With PBE, we obtain for hexagonal WO3 (space group #191) (remark: doubtful) a m_h* (harmonic average over directions) of 1.927 m_0.